Computed values

r2SCAN gives La6In2CN (Fm-3m) a single-crystal elastic constant C11 of 128 GPa, a single-crystal elastic constant C12 of 32.6 GPa and a single-crystal elastic constant C44 of 41.3 GPa.
r2SCAN gives CaAuSn (Imm2) a single-crystal elastic constant C44 of 28.2 GPa, a single-crystal elastic constant C55 of 42.9 GPa and a single-crystal elastic constant C66 of 27.7 GPa.
r2SCAN+rVV10 predicts that C₆H₁₂N₅NaO₅ (P1̄) has a single-crystal elastic constant C11 of 49.5 GPa, a single-crystal elastic constant C12 of 10.4 GPa, a single-crystal elastic constant C13 of 29.0 GPa, a single-crystal elastic constant C22 of 22.9 GPa, a single-crystal elastic constant C23 of 11.2 GPa and a single-crystal elastic constant C33 of 53.3 GPa.
r2SCAN gives La₃Ga₂Al₉ (Immm) a single-crystal elastic constant C44 of 59.4 GPa, a single-crystal elastic constant C55 of 52.1 GPa and a single-crystal elastic constant C66 of 61.4 GPa.
r2SCAN gives Sc₂MnZnC (P4/mmm) a single-crystal elastic constant C11 of 249 GPa, a single-crystal elastic constant C12 of 25.2 GPa, a single-crystal elastic constant C13 of 41.6 GPa, a single-crystal elastic constant C33 of 236 GPa, a single-crystal elastic constant C44 of 79.5 GPa and a single-crystal elastic constant C66 of 59.1 GPa.
r2SCAN+rVV10 predicts that C₄H₅BrN₂S (Pca2₁) has a single-crystal elastic constant C44 of 10.6 GPa, a single-crystal elastic constant C55 of 1.1 GPa and a single-crystal elastic constant C66 of 0.1 GPa.
r2SCAN gives Ba₄RhIr₂O₁₀ (Cmc2₁) a single-crystal elastic constant C11 of 176 GPa, a single-crystal elastic constant C12 of 70.2 GPa, a single-crystal elastic constant C13 of 71.6 GPa, a single-crystal elastic constant C22 of 200 GPa, a single-crystal elastic constant C23 of 71.7 GPa and a single-crystal elastic constant C33 of 155 GPa.
r2SCAN predicts that NaZn(SO₄)F (C2/c) has a single-crystal elastic constant C11 of 103 GPa, a single-crystal elastic constant C12 of 42.9 GPa, a single-crystal elastic constant C13 of 39.5 GPa, a single-crystal elastic constant C22 of 171 GPa, a single-crystal elastic constant C23 of 54.1 GPa and a single-crystal elastic constant C33 of 110 GPa.
r2SCAN+rVV10 predicts that C₆H₁₅BaO₁₃P₃ (P1̄) has a single-crystal elastic constant C24 of -10.4 GPa, a single-crystal elastic constant C25 of -0.4 GPa, a single-crystal elastic constant C26 of -8.6 GPa, a single-crystal elastic constant C34 of -3.1 GPa, a single-crystal elastic constant C35 of -3.5 GPa and a single-crystal elastic constant C36 of -2.2 GPa.
r2SCAN gives SrIr₄Si₃ (P4/mmm) a single-crystal elastic constant C11 of 291 GPa, a single-crystal elastic constant C12 of 147 GPa, a single-crystal elastic constant C13 of 68.3 GPa, a single-crystal elastic constant C33 of 172 GPa, a single-crystal elastic constant C44 of 68.7 GPa and a single-crystal elastic constant C66 of 155 GPa.
r2SCAN gives BaRhAsF (P4/nmm) a single-crystal elastic constant C11 of 129 GPa, a single-crystal elastic constant C12 of 37.3 GPa, a single-crystal elastic constant C13 of 55.6 GPa, a single-crystal elastic constant C33 of 95.9 GPa, a single-crystal elastic constant C44 of 39.8 GPa and a single-crystal elastic constant C66 of 29.1 GPa.
r2SCAN predicts that Mg2Au2Ga (P4/mbm) has a single-crystal elastic constant C11 of 115 GPa, a single-crystal elastic constant C12 of 73.6 GPa, a single-crystal elastic constant C13 of 73.6 GPa, a single-crystal elastic constant C33 of 81.7 GPa, a single-crystal elastic constant C44 of 43.9 GPa and a single-crystal elastic constant C66 of 30.2 GPa.
r2SCAN+rVV10 predicts that HfTiS₄ (C2/m) has a single-crystal elastic constant C46 of -19.0 GPa.
r2SCAN+rVV10 gives InAlS3 (Cmc21) a single-crystal elastic constant C11 of 119 GPa, a single-crystal elastic constant C12 of 20.7 GPa, a single-crystal elastic constant C13 of 32.6 GPa, a single-crystal elastic constant C22 of 39.6 GPa, a single-crystal elastic constant C23 of 12.3 GPa and a single-crystal elastic constant C33 of 127 GPa.
r2SCAN gives Ca₂N₂F (C2/c) a single-crystal elastic constant C46 of -0.7 GPa.
r2SCAN gives LaMg₁₁Ni (C2/m) a single-crystal elastic constant C11 of 79.0 GPa, a single-crystal elastic constant C12 of 25.8 GPa, a single-crystal elastic constant C13 of 22.8 GPa, a single-crystal elastic constant C22 of 78.3 GPa, a single-crystal elastic constant C23 of 32.5 GPa and a single-crystal elastic constant C33 of 80.5 GPa.